With Boltzmann equation in r2SCAN+U, we obtain for columbite-type nickel niobate (remark: without scattering by spins) a lattice thermal conductivity anisotropy κ_max/κ_min at 300 K (r2SCAN+U, BTE) of 1.53, a minimum over directions of the lattice thermal conductivity κ_l at 300 K from Boltzmann transport using r2SCAN with a Hubbard U correction of 5.59 W m⁻¹ K⁻¹ and an average κ_lat (r2SCAN+U, 300 K) of 6.62 W m⁻¹ K⁻¹.
Calculations on V₂Si₄O₁₁ in P1̄ with Boltzmann equation in r2SCAN+U (remark: without scattering by spins) yield a lattice thermal conductivity anisotropy κ_max/κ_min at 300 K (r2SCAN+U, BTE) of 1.55, a minimum over directions of the lattice thermal conductivity κ_l at 300 K from Boltzmann transport using r2SCAN with a Hubbard U correction of 2.32 W m⁻¹ K⁻¹, a κ_l,avg (300 K, phonon BTE, r2SCAN+U) of 3.02 W m⁻¹ K⁻¹ and a r2SCAN+U direction-averaged lattice thermal conductivity κ_L for 20 nm grains at 300 K of 1.71 W m⁻¹ K⁻¹.
With Boltzmann equation in r2SCAN+U, we obtain for jacobsite (Mn ferrite) (remark: without scattering by spins) a lattice thermal conductivity anisotropy κ_max/κ_min at 300 K (r2SCAN+U, BTE) of 1.00, a minimum over directions of the lattice thermal conductivity κ_l at 300 K from Boltzmann transport using r2SCAN with a Hubbard U correction of 17.53 W m⁻¹ K⁻¹ and an average κ_lat (r2SCAN+U, 300 K) of 17.53 W m⁻¹ K⁻¹.
With Boltzmann equation in r2SCAN+U, we obtain for NiSO₄ (nickel sulphate) in Cmcm (remark: without scattering by spins) a lattice thermal conductivity anisotropy κ_max/κ_min at 300 K (r2SCAN+U, BTE) of 1.40, a lattice thermal conductivity κ_l along the lowest-conductivity direction, calculated with r²SCAN+U at 300 K of 9.43 W m⁻¹ K⁻¹ and a κ_l,avg (300 K, phonon BTE, r2SCAN+U) of 10.71 W m⁻¹ K⁻¹.
Calculations on Mg2CoNb2O8 in C2/c with Boltzmann equation in r2SCAN+U (remark: without scattering by spins) yield a lattice thermal conductivity anisotropy κ_max/κ_min at 300 K (r2SCAN+U, BTE) of 1.43, a minimum over directions of the lattice thermal conductivity κ_l at 300 K from Boltzmann transport using r2SCAN with a Hubbard U correction of 4.47 W m⁻¹ K⁻¹ and an average κ_lat (r2SCAN+U, 300 K) of 5.23 W m⁻¹ K⁻¹.
Calculations on GdY₃V₄O₁₆ in C222 with Boltzmann equation in r2SCAN+U (remark: without scattering by spins) yield a lattice thermal conductivity anisotropy κ_max/κ_min at 300 K (r2SCAN+U, BTE) of 1.32, a minimum over directions of the lattice thermal conductivity κ_l at 300 K from Boltzmann transport using r2SCAN with a Hubbard U correction of 5.96 W m⁻¹ K⁻¹, a κ_l,avg (300 K, phonon BTE, r2SCAN+U) of 6.61 W m⁻¹ K⁻¹ and a r2SCAN+U direction-averaged lattice thermal conductivity κ_L for 20 nm grains at 300 K of 3.2 W m⁻¹ K⁻¹.
Calculations on Ni₂Te₃O₈ in C2/c with Boltzmann equation in r2SCAN+U (remark: without scattering by spins) yield a lattice thermal conductivity anisotropy κ_max/κ_min at 300 K (r2SCAN+U, BTE) of 1.28, a minimum over directions of the lattice thermal conductivity κ_l at 300 K from Boltzmann transport using r2SCAN with a Hubbard U correction of 3.34 W m⁻¹ K⁻¹ and an average κ_lat (r2SCAN+U, 300 K) of 3.70 W m⁻¹ K⁻¹.
Calculations on Mg₃MnO₄ in I4/mmm with Boltzmann equation in r2SCAN+U (remark: without scattering by spins) yield a lattice thermal conductivity anisotropy κ_max/κ_min at 300 K (r2SCAN+U, BTE) of 1.04, a minimum over directions of the lattice thermal conductivity κ_l at 300 K from Boltzmann transport using r2SCAN with a Hubbard U correction of 19.59 W m⁻¹ K⁻¹, a κ_l,avg (300 K, phonon BTE, r2SCAN+U) of 20.12 W m⁻¹ K⁻¹ and a r2SCAN+U direction-averaged lattice thermal conductivity κ_L for 20 nm grains at 300 K of 6.37 W m⁻¹ K⁻¹.